Calculated properties

ωB97M-V//ωB97X-D3(BJ) predicts that the gas-phase dissociation Ni(CO)3(OH2) → Ni(CO)2(OH2) + CO (remark: not checked against measurements) has a BDE at 0 K of 0.96 eV.
DD-PBE0 on HSE06 geometries gives the Si self-interstitial in zinc-blende SiGe (an ordered alloy, charge +1, spin 1/2, about C1 symmetry, nucleus: Si with 3 Ge at 2.35 to 2.49 Å and 1 Si at 2.41 Å, with the most spin) (remark: this charge is never the stable one; sensitive to the k-mesh) a Voronoi atomic spin population ρ of 0.325 electrons.
ωB97M-V without VV10//ωB97X-D3(BJ) predicts that gaseous ZrH2 (name: zirconium dihydride) has a permanent dipole moment (PDM) of 2.74 D.
HSE06 on r2SCAN geometries predicts that 3C-SiC (F-43m) with Sb on 6.25% of the C sites (3.0×10²¹ cm⁻³) (periodic array of neutral dopants, at the undoped r2SCAN lattice, no spin-orbit coupling) (remark: this method missed its lab check) has a m*_e,opt of 0.377 m_e and an intraband plasma frequency of 3.32 eV.
HSE06 gives a Hf atom (bonded to 5 O at 1.92 to 2.19 Å; 0.5 Å into the amorphous SiO2 from the SiO2/HfO2 interface nearest the channel's upper face) in a stack of HfO2/SiO2 on Si(001) (model 2) (remark: one small model of the interface) an IAO atomic charge of hafnium in the electronic ground state of 1.65 e.
r2SCAN gives an In atom (bonded to 6 O; to 5 O without the defect; 3.35 Å from the defect) at an O vacancy (charge +2; the missing O was bonded to 2 In and 1 Zn; nearest metals Zn at 2.1 Å, In at 2.4 Å, In at 2.4 Å, Zn at 3.0 Å and In at 3.3 Å) in a-In–Ga–Zn–O with cation ratio In:Ga:Zn = 5:1:6 (remark: such values missed their lab check, which had only other elements; a learned potential made the glass; includes a lasting rearrangement of the glass) a ¹¹⁵In quadrupole coupling C_Q (eQV_zz/h) of 62 MHz and an EFG asymmetry parameter η of 0.33.
ωB97M-V//ωB97X-D3(BJ) gives the gas-phase ion-pair formation e⁻ + BMe2(iPr) → BMe2⁺ + iPr⁻ + e⁻ (remark: not checked against measurements) a thermochemical reaction threshold ΔE(0 K) of 10.29 eV.
r2SCAN+rVV10 gives SiMe3(OH) adsorbed on α-quartz SiO2(0001) with 9.7 geminal silanols per nm² (adsorbed as the whole molecule, 0.70 per square nanometre) a total Bader charge summed over the adsorbate atoms, net of nuclear charge of 0.03 e and a vacuum level shift upon adsorption of -0.31 eV.